LiAc4AgO8 [Cmmm, No. 65] / r²SCAN / hull distance: 0.0 meV per atom / cohesive energy per atom: 5.83 eV per atom / ρ_calc: 8.42 g/cm^3 / ΔH_f (incl. SOC): -2.879 eV per atom
Sc7BCl12 [R3, No. 146] / HSE / calculated energy gap: 0.93 eV
Ni3AuN [Pm-3m, No. 221] / r2SCAN with spin–orbit coupling / spin magnetization μ₀M: 0.19 T
C2H4N4O3S [P2_1/c, No. 14] / r2SCAN+rVV10 / energy offset between the first and second valence bands: 0.05 eV
C34H28Cl4Cu2N2O8 [P-1] / r2SCAN+rVV10 / hole effective mass along a: 1.1 mₑ
TiNi15Sn4 [P4/mmm, No. 123], Sn-119 Moessbauer spectrometry / r²SCAN / site-averaged isomer shift δ_IS (CaSnO3 or SnO2 reference): 1.40 mm/s
La2ZnPdO6 [P2_1/c, No. 14] / r²SCAN / size of the Zn NMR quadrupolar coupling C_Q: 1.21 MHz / highest pure quadrupole resonance frequency of zinc: 0.359 MHz
C10H15N3O2 [P2/c, No. 13] / r2SCAN+rVV10 / elastic constant C11: 21.5 GPa / elastic constant C12: 12.2 GPa / elastic constant C13: 12.8 GPa / elastic constant C22: 17.5 GPa / elastic constant C23: 10.6 GPa / elastic constant C33: 14.6 GPa
Na2VCl4 [Cmmm, No. 65] / r2SCAN+U / c-axis hole effective mass: 21 mₑ / hole effective mass along the b axis: 24 mₑ / hole effective mass along a: 37 mₑ
RuZn8 [I4/mmm, No. 139] / r²SCAN / elastic constant C11: 158 GPa / elastic constant C12: 82.7 GPa / elastic constant C13: 108 GPa / elastic constant C33: 141 GPa / elastic constant C44: 67.4 GPa / elastic constant C66: 34.4 GPa
TiAgAl6 [P-6m2, No. 187] / r²SCAN / d_NN(Al–Al): 2.71 Å / closest Ag–Al contact distance: 2.77 Å / closest Ti–Al contact distance: 2.77 Å
skutterudite EuOs4Sb12 / r2SCAN+rVV10 / average volume per atom: 23.9 Å³/atom